First-principles data

Crystal & Symmetry & Method & Result \\
\hline
NbNi6Cu & P-6m2 & r²SCAN & worst-axis resistivity scaling figure of merit ρ$_{0}$ × λ 22.6 ×10⁻¹⁶ Ω m² \\
α-Ti$_{6}$Sn$_{5}$ & - & r²SCAN & worst-axis resistivity scaling figure of merit ρ$_{0}$ × λ 59.1 ×10⁻¹⁶ Ω m² \\
hexagonal LaPd$_{4}$In$_{6}$ & P-6m2, no. 187 & r²SCAN & worst-axis resistivity scaling figure of merit ρ$_{0}$ × λ 22.1 ×10⁻¹⁶ Ω m² \\
orthorhombic Sr$_{3}$Rh$_{4}$As$_{4}$ & Pmmm, no. 47 & r²SCAN & worst-axis resistivity scaling figure of merit ρ$_{0}$ × λ 38.7 ×10⁻¹⁶ Ω m² \\
monoclinic NaAg$_{2}$PtBr$_{8}$ & P2/m, no. 10 & r²SCAN+rVV10 & worst-axis resistivity scaling figure of merit ρ$_{0}$ × λ 396 ×10⁻¹⁶ Ω m² \\
monoclinic La$_{3}$PtSn$_{3}$ & C2/m, no. 12 & r²SCAN & worst-axis resistivity scaling figure of merit ρ$_{0}$ × λ 68.4 ×10⁻¹⁶ Ω m²; charge-current spin polarization P$_{j}$ 3 % \\
orthorhombic Ca$_{2}$NiPtP$_{2}$ & Pmc2$_{1}$, no. 26 & r²SCAN & worst-axis resistivity scaling figure of merit ρ$_{0}$ × λ 257 ×10⁻¹⁶ Ω m² \\
ScTi2Pd9 & P4/mmm & r²SCAN & worst-axis resistivity scaling figure of merit ρ$_{0}$ × λ 32.8 ×10⁻¹⁶ Ω m² \\
monoclinic BaSr$_{2}$PtO$_{6}$ & P2$_{1}$/c, no. 14 & r²SCAN & worst-axis resistivity scaling figure of merit ρ$_{0}$ × λ 74.4 ×10⁻¹⁶ Ω m²; charge-current spin polarization P$_{j}$ -100 % \\
orthorhombic Fe$_{2}$Co$_{5}$Ge & Pbam, no. 55 & r²SCAN & worst-axis resistivity scaling figure of merit ρ$_{0}$ × λ 16.6 ×10⁻¹⁶ Ω m²; charge-current spin polarization P$_{j}$ 71 % \\
orthorhombic Ti$_{6}$TaNb$_{2}$ & Ibam, no. 72 & r²SCAN & worst-axis resistivity scaling figure of merit ρ$_{0}$ × λ 22.3 ×10⁻¹⁶ Ω m² \\
monoclinic La$_{3}$SbAsO & P2$_{1}$/m, no. 11 & r²SCAN+rVV10 & worst-axis resistivity scaling figure of merit ρ$_{0}$ × λ 69.4 ×10⁻¹⁶ Ω m²; charge-current spin polarization P$_{j}$ -2 % \\
rhombohedral Ni$_{3}$Cr$_{2}$Sb(PO$_{4}$)$_{6}$ & R3, no. 146 & r²SCAN+U & worst-axis resistivity scaling figure of merit ρ$_{0}$ × λ 255 ×10⁻¹⁶ Ω m²; charge-current spin polarization P$_{j}$ 100 % \\
La6RuIr2Br3 & C2/m & r²SCAN+rVV10 & worst-axis resistivity scaling figure of merit ρ$_{0}$ × λ 320 ×10⁻¹⁶ Ω m² \\
orthorhombic SrAg$_{2}$GaSn & Imm2, no. 44 & r²SCAN & worst-axis resistivity scaling figure of merit ρ$_{0}$ × λ 17.4 ×10⁻¹⁶ Ω m² \\
tetragonal Hf$_{2}$Nb$_{2}$Zn & I4/mmm, no. 139 & r²SCAN & worst-axis resistivity scaling figure of merit ρ$_{0}$ × λ 21.0 ×10⁻¹⁶ Ω m² \\
monoclinic Co$_{2}$Ni$_{4}$Zn & C2/m, no. 12 & r²SCAN & worst-axis resistivity scaling figure of merit ρ$_{0}$ × λ 10.4 ×10⁻¹⁶ Ω m²; charge-current spin polarization P$_{j}$ 75 % \\
hexagonal Ru$_{6}$CuP$_{4}$ & P-6m2, no. 187 & r²SCAN & worst-axis resistivity scaling figure of merit ρ$_{0}$ × λ 37.5 ×10⁻¹⁶ Ω m² \\
orthorhombic LaNi$_{5}$Si$_{3}$ & Cmcm, no. 63 & r²SCAN & worst-axis resistivity scaling figure of merit ρ$_{0}$ × λ 27.5 ×10⁻¹⁶ Ω m² \\
tetragonal Ca$_{2}$Ni$_{4}$AlP$_{3}$ & P-4m2, no. 115 & r²SCAN & worst-axis resistivity scaling figure of merit ρ$_{0}$ × λ 15.5 ×10⁻¹⁶ Ω m² \\
RbSnGeTe3 & Cmcm & r²SCAN+rVV10 & worst-axis resistivity scaling figure of merit ρ$_{0}$ × λ 973 ×10⁻¹⁶ Ω m² \\
RbMn5Se8 & C2/m & r²SCAN & worst-axis resistivity scaling figure of merit ρ$_{0}$ × λ 62.9 ×10⁻¹⁶ Ω m²; charge-current spin polarization P$_{j}$ 100 % \\
orthorhombic La$_{3}$RhAg & Pnma, no. 62 & r²SCAN & worst-axis resistivity scaling figure of merit ρ$_{0}$ × λ 40.2 ×10⁻¹⁶ Ω m² \\
monoclinic Ag$_{2}$Au$_{3}$ & C2/m, no. 12 & r²SCAN & worst-axis resistivity scaling figure of merit ρ$_{0}$ × λ 10.9 ×10⁻¹⁶ Ω m² \\